Calculated properties

compound & functional & remark & thermochemical threshold energy at 0 K [eV] \\
\hline
CCl$_{2}$Br⁺ + I + 2e⁻ channel in electron ionization of gaseous CCl$_{2}$BrI & B2GP-PLYP-D3(BJ)//ωB97X-D3(BJ) & this method's mean absolute error is over its lab check's limit & 9.54 \\